* Mo on free-standing pristine 1L h-BN under +4% biaxial strain (tensile), transition-state structure for through-plane migration across the sheet: r2SCAN+rVV10 normal distance to the central plane of the 2D layer 0.48 Å, net atomic charge of Mo from Bader analysis 1.03 e, atomic moment of molybdenum by Hirshfeld analysis 0.05 Bohr magnetons, M<sub>tot</sub> 0 Bohr magnetons, nearest-neighbor Mo–N distance 1.94 Å, nearest-neighbor Mo–B distance 1.98 Å